LaAgZnAs₂ in P3m1, (101̄2) slab, As termination above Ag, from the bulk band edges by DFT-r2SCAN → electron affinity 3.4 eV
Bi₃GaS₆ in Cmc2₁, (110) slab, S termination above Bi, from the bulk band edges by DFT-HSE06 → electron affinity 4.2 eV
KB₅O₇(OH)₂·H₂O in P2₁/c, (100) slab, H termination above O₂H, from the bulk band edges by r2SCAN+rVV10 → electron affinity 0.5 eV
Ba₂LaFe₃O₉ in P3̄m1, (101̄1) slab, Ba termination above O, from the bulk band edges by DFT-HSE06 → electron affinity 4.6 eV
Ta₂O₅ in C2, (001) slab, O termination above Ta, from the bulk band edges by DFT-r2SCAN → electron affinity 6.8 eV [measured: Ta2O5 (phase not stated): electron affinity 3.2 eV]
CaLa₂TiO₆ in P2₁/c, (101̄) slab, O termination above O and O, from the bulk band edges by DFT-HSE06 → electron affinity 1.4 eV
Ba₂YInTe₅ in Cmc2₁, (100) slab, a half-occupied layer of Ba₂YInTe₅ termination above Ba₂YInTe₅, from the bulk band edges by r2SCAN+rVV10 → electron affinity 3.7 eV
SrAgAs in P6₃/mmc, (101̄1) slab, a half-occupied layer of Sr termination above Ag, from the bulk band edges by DFT-HSE06 → electron affinity 2.1 eV
Sr2TiMoO6 in C2/m, (100) surface, ending in 2 O over Sr2TiMoO2, from the bulk band edges by r2SCAN+U → electron affinity 4.3 eV
MgCdSi₂P₄ in I4̄, (001) slab, a half-occupied layer of P termination above MgSi, from the bulk band edges by DFT-r2SCAN → electron affinity 4.2 eV
Ba₃CaSi₂ in Ibam, (110) slab, a half-occupied layer of Ba termination above Ba, from the bulk band edges by DFT-r2SCAN → electron affinity 1.8 eV
Al₃O₃N in Pnma, (110) slab, a half-occupied layer of Al termination above Al₂O₃N and Al, from the bulk band edges by DFT-HSE06 → electron affinity 0.4 eV
Sr4AlNbO8 in P21/c, (001) surface, ending in AlO over O, from the bulk band edges by DFT-r2SCAN → electron affinity 1.3 eV
6H-BaTiO₃, (101̄0) slab, 2 O termination above Ba₂Ti₂O₂, from the bulk band edges by DFT-HSE06 → electron affinity 2.2 eV [measured: BaTiO3 (phase not stated): electron affinity 3.82 eV (conduction band minimum relative to vacuum)]
SrIrTeO₆ in P312, (101̄0) slab, SrO₂ termination above Ir, from the bulk band edges by DFT-r2SCAN → electron affinity 3.4 eV
Sr₃Mg₂Cu₂P₄ in P3̄m1, (101̄1) slab, Cu termination above P, Sr, Mg and P, from the bulk band edges by DFT-r2SCAN → electron affinity 2.6 eV